DFT results

- monoclinic HfO₂, bromine incorporated on the oxygen sublattice, on the O site with 3 Hf neighbours at a mean 2.08 Å, net spin 0 μB at charge +3 and 1 μB at charge +2: HISS (remark: it has rearranged away from the named sites; a lower electronic state was found; one charge is never the lowest (negative U); the host also self-traps holes; such values missed their lab check) vertical photoionization energy (hole release from charge +3) 4.93 eV